First-principles data

amorphous InGaZnO4 (a-InGaZnO4), O atom (of a hydroxyl; neighbours Ga at 1.83 Å (which has 4 O), Zn at 1.97 Å (4 O); H at 1.003 Å; 1.0 Å from the defect) at interstitial H (charge -1; as a hydroxyl; nearest metals Zn at 2.4 Å, Ga at 2.5 Å, Ga at 2.5 Å, In at 2.7 Å and Zn at 3.2 Å) / HSE06 ΔSCF on r²SCAN geometries (remark: a learned potential made the glass; metals trap two of the electrons, and in HSE06 such forms are almost never as stable as charge +1; includes a lasting rearrangement of the glass; without the cell's charged background, about 0.2 eV higher per unit of positive charge) / core-level O 1s binding-energy shift (relative to its element's mean in the defect-free film) 1.01 eV
CH3C(CH2)CH3* dissociation to CH3C(CH)CH3* + H* at the (111) surface of copper / RPBE//rev-vdW-DF2 (remark: the reactant is unbound in this method, so this means little) / activation barrier from the adsorbed reactant 1.69 eV
β-Si3N4 [P6_3/m, hexagonal], H_i-O_i associate, charge 0, spin 1/2, about C1 symmetry, nucleus: Si with 4 N at 1.72 to 1.76 Å, 2.82 Å from the atom with the most spin / PBEsol on HSE06 geometries (remark: this charge is never the stable one; the isotropic part lacks core polarization) / isotropic ²⁹Si hyperfine coupling a 6.35 MHz / axial ²⁹Si hyperfine coupling b (A∥ = a + 2b) -0.89 MHz
isolated neutral As–Ta diatomic system, lowest-energy state found, separate α and β spatial orbitals / scalar-relativistic r²SCAN / net number of unpaired spins (0.8 Å apart) 0.00 / net number of unpaired spins (0.9 Å apart) 0.00 / net number of unpaired spins (1 Å apart) 2 / net number of unpaired spins (1.1 Å apart) 2 / net number of unpaired spins (1.3 Å apart) 4 / net number of unpaired spins (1.4 Å apart) 4
monoclinic ZrO2 [P21/c], interstitial Mn, in the lowest form on its migration path / DFT (PBEsol) (remark: a rival form or path lies close; not checked against measurements) / relaxation volume (charge +3, Fermi level at the valence band top) 6.8 Å³ / relaxation volume (charge +3, Fermi level at the conduction band bottom) 9.7 Å³
SiI2 surface species on a NbSi2(10-12) slab with silicon termination / rev-vdW-DF2 (remark: the surface itself rearranges; some starts fell apart, so it may be short-lived) / shortest bond from adsorbate I to surface Nb 2.92 Å / shortest bond from adsorbate Si to surface Si 2.45 Å / shortest bond from adsorbate Si to surface Nb 2.75 Å / longest I-Si bond length within the adsorbate 2.84 Å
gaseous Sn(hmds)⁻, anion of: (bis(trimethylsilyl)amido)tin / ωB97M-V//ωB97X-D3(BJ) / ground-state spin multiplicity 3
hydroxylated alpha-phase Al2O3 (0001) with 15.3 × 10¹⁴ bridging OH groups per cm², N atom (bonded to 2 C and Zr) of intact adsorbed Zr(NMe2)4, surface concentration Γ = 0.73 nm⁻² / r²SCAN ΔSCF on r²SCAN+rVV10 geometries (remark: its lab check passed, but had no case like this) / core-level N 1s binding energy (from the vacuum level of the adsorbate-free surface, calibrated to one measured line) 401.50 eV